compound, space group, system, theory, E_vac − E_F [eV], measured
rhombohedral GdB (01-18) surface, R-3m, -, r2SCAN+rVV10, 2.89, -
hexagonal GaNi2Sc (10-16) surface, P63/mmc, spin-paired calculation, r²SCAN, 3.69, -
orthorhombic ZnPt5Mn2 (041) surface, Pbam, -, r²SCAN, 5.02, -
AgSbTe, Pnma, (010) surface, r²SCAN, 4.97, -
monoclinic Ti3N2 (100) surface, C2/m, -, r²SCAN, 3.50, -
orthorhombic IrNb (102) surface, Pmma, -, r²SCAN, 4.29, -
triclinic SnAg4Se5 (010) surface, P-1, -, r2SCAN+rVV10, 5.26, -
tetragonal Ta4HfAs4 (120) surface, I4/m, -, r²SCAN, 4.07, -
Zr4CoCu, I422, (001) surface, r²SCAN, 4.08, -
V5SiC2, Immm, (110) surface, r²SCAN, 4.00, -
B2 GaIr (100) surface, -, -, r²SCAN, 4.41, -
rhombohedral Hf7N (21-31) surface, R-3, -, r²SCAN, 4.42, -
hexagonal InCd2Pt (11-21) surface, P63/mmc, -, RPBE, 3.94, -
orthorhombic TaB (111) surface, Cmcm, -, r2SCAN+rVV10, 4.41, TaB (Cmcm): work function 2.9 eV
orthorhombic Ru2Ta (010) surface, Pnma, -, r²SCAN, 4.56, -
tetragonal Ru5Ta3B2 (311) surface, P4/mbm, -, r2SCAN+rVV10, 4.61, -
cubic AlGd3O (111) surface, Pm-3m, -, r²SCAN, 3.53, -
PdIn, Pm-3m, (221) surface, r²SCAN, 4.40, -
orthorhombic Al2La5 (021) surface, Ibam, -, r²SCAN, 2.96, -
cubic Zr3YO (221) surface, Pm-3m, -, r²SCAN, 3.44, -
tetragonal GaCo5Sc2B2 (100) surface, P4/mbm, -, r²SCAN, 3.86, -
rhombohedral Al3VZr2 (11-20) surface, R-3m, -, GGA-PBEsol, 4.22, -
orthorhombic Ga3PdSr (101) surface, Cmcm, -, r²SCAN, 3.79, -
tetragonal In2Sc4O (001) surface, I4/mmm, -, r2SCAN+rVV10, 3.69, -
orthorhombic Co3CaSi2 (011) surface, Imma, -, r²SCAN, 2.74, -
monoclinic PbRh2Ba2 (11-1) surface, C2/c, -, r²SCAN, 2.50, -
hexagonal Ni4LuB (10-11) surface, P6/mmm, spin-paired calculation, r²SCAN, 3.94, -
trigonal Al2MoTi3 (10-10) surface, P-3m1, -, r²SCAN, 3.96, -
tetragonal PdTiZr (111) surface, P4/nmm, -, r2SCAN+rVV10, 3.76, -
orthorhombic CoHfSi (112) surface, Pnma, -, r²SCAN, 4.19, -
rhombohedral GaCu3Li2 (0001) surface, R-3m, -, GGA-PBEsol, 3.75, -
tetragonal Ga2ZnZr2 (211) surface, P4/mbm, -, r²SCAN, 4.17, -